Calculated properties

Q: What does PBEsol give for La$_7$O$_5$F$_{11}$ (C2)?
A: The mean distance from the La site to its first shell of neighbours is 2.455 Å.